Computed values

Within r2SCAN meta-GGA, the Ba-In-Sn compound Ba5In5Sn (P-6m2) is found to have a formation energy of -0.64 eV per atom.